Simulation summary

Ni(CH2CHCH2)Cp adsorbed on Ni/Si-terminated NiSi(111) precovered with 1.7 CH2CHCH2 per nm², simulation cell of 1.16 nm² in the surface plane by RPBE//rev-vdW-DF2 (remark: the same calculation in rev-vdW-DF2 missed its lab check on clean surfaces) → energy of formation relative to gaseous CpNi(C3H5) -0.27 eV